Simulation summary

When PbFCl-type SmOCl is calculated with DFT (r2SCAN), the integrated intensity of the strongest Raman line as a percentage of the total is 34.